DFT results

At the HISS level, a Rh interstitial defect (Rh_i) in 4H-SiC (N↑ − N↓ equivalent to 1 μB at q = +2 and 2 μB at q = +1) (remark: the spin is unsure; the carrier changes its orbital on the way; such barriers missed their lab check, and real ones can be far lower) shows a nonradiative electron capture barrier in the Marcus approximation, charge state +2 before capture of 1.78 eV and a non-radiative hole-capture barrier by Marcus theory, starting from charge state +1 of 0.35 eV.

According to HSE06, a W interstitial defect (W_i) in monoclinic HfO2 in P2_1/c (charge -3, spin 1/2, about C1 symmetry, nucleus: Hf with 7 O at 2.06 to 2.35 Å and 1 W at 2.73 Å, 2.73 Å from the atom with the most spin) (remark: hardly checked against measurements for such a metal; this charge is never the stable one; the isotropic part lacks core polarization) has an isotropic hyperfine coupling constant of ¹⁷⁷Hf of 24.5 MHz and a ¹⁷⁷Hf anisotropic hyperfine parameter b (A∥ = a + 2b) of 2.08 MHz.